Computed values

When a (001) slab of IrIn₂O₆ in P4₂/mnm (t_film = 19.7 Å) is calculated with r2SCAN, the mean nearest-neighbour distance is 1.961 angstrom, the slab thickness d between the centres of the outermost atoms is 17.68 angstrom and the minimum interatomic distance is 1.875 angstrom.
We ran PBEsol on the (110) surface of AlY in Pm-3m (12.6 Å film) and found that its mean nearest-neighbour distance is 3.073 angstrom, its slab thickness d between the centres of the outermost atoms is 10.32 angstrom and its minimum interatomic distance is 3.032 angstrom.
When a (101̄1) slab of PbHfO₃ in R3̄ (t_film = 13.9 Å) is calculated with r2SCAN, the mean nearest-neighbour distance is 2.064 angstrom, the slab thickness d between the centres of the outermost atoms is 13.12 angstrom and the minimum interatomic distance is 1.955 angstrom.
When a (100) slab of Li₂HgSiSe₄ in I4̄2m (t_film = 8.6 Å) is calculated with HSE06, the mean nearest-neighbour distance is 2.358 angstrom, the slab thickness d between the centres of the outermost atoms is 8.326 angstrom and the minimum interatomic distance is 2.245 angstrom.
We ran r2SCAN on a (010) slab of V₃W₃Cr₂ in Immm (t_film = 8.5 Å) and found that its mean nearest-neighbour distance is 2.515 angstrom, its slab thickness d between the centres of the outermost atoms is 6.425 angstrom and its minimum interatomic distance is 2.437 angstrom.
When a (100) slab of La₅PAs₄ in Immm (t_film = 6.5 Å) is calculated with PBEsol, the mean nearest-neighbour distance is 2.969 angstrom, the slab thickness d between the centres of the outermost atoms is 4.261 angstrom and the minimum interatomic distance is 2.899 angstrom.
We ran r2SCAN on a (001) slab of Ta₂V₂C₃ in C2/m (t_film = 5.0 Å) and found that its mean nearest-neighbour distance is 2.024 angstrom, its slab thickness d between the centres of the outermost atoms is 3.256 angstrom and its minimum interatomic distance is 1.928 angstrom.
When a (010) slab of OsSbTe in P2₁/c (t_film = 9.8 Å) is calculated with r2SCAN, the mean nearest-neighbour distance is 2.582 angstrom, the slab thickness d between the centres of the outermost atoms is 8.553 angstrom and the minimum interatomic distance is 2.493 angstrom.